Task: estimate the PET-OMat-S (machine-learned potential) result for Co₃PdNi₂ [P-6m2, No. 187].
Answer: formation energy per atom 0.07 eV/atom

Q: What does GGA-PBEsol give for Ba₂MgAu [P4/mmm, No. 123]?
A: The formation energy per atom is -0.35 eV/atom.

Q: What does r²SCAN give for Hf₅Te₄Se₄ [C2/m, No. 12]?
A: The formation energy per atom is -1.18 eV/atom.

Task: estimate the rVV10 result for a two-dimensional structure of ordered Sn₀.₅Ge₀.₅Bi₂Te₄ [P2/m, No. 10] (1 ML).
Answer: formation energy per atom -0.15 eV/atom

Task: estimate the mBEEF result for CaRuPb₂O₆ [P2₁/c, No. 14] (remark: doubtful: it includes the strain energy of another functional's geometry).
Answer: formation energy per atom -1.59 eV/atom

Q: What does r2SCAN+D3(BJ) give for KC₂N₅H₄O₆ [P1, No. 1]?
A: The formation energy per atom is -0.53 eV/atom.

Q: What does HSE06 give for RuIr₄ [I4/m, No. 87] (remark: doubtful: it includes the strain energy of another functional's geometry)?
A: The formation energy per atom is -0.02 eV/atom.

Q: What does r2SCAN+rVV10 give for HfTe5 [Cm] (remark: doubtful: it includes the strain energy of another functional's geometry)?
A: The formation energy per atom is -0.46 eV/atom.